Simulation summary

When Li3Tb2ErSe6 (space group C2/m) is calculated with r2SCAN, the energy of formation is -1.96 eV/atom.

When Co5Ge3 (space group C2/c) is calculated with r2SCAN, the energy of formation is 0.00 eV/atom.

We ran r2SCAN on YVPt6 (space group P4/mmm) and found that its energy of formation is -0.77 eV/atom.

We ran r2SCAN on YPd2Sn (space group P21/m) and found that its energy of formation is -0.89 eV/atom.